{"compound": "Hf1 V1 Zn2", "space_group": "R3m", "method": "DFT (r2SCAN)", "remark": "the magnetic order is undecided", "largest atomic moment [μB]": 2.48, "magnetisation [T]": 0.11, "size of the spin polarisation at Fermi level [%]": 11}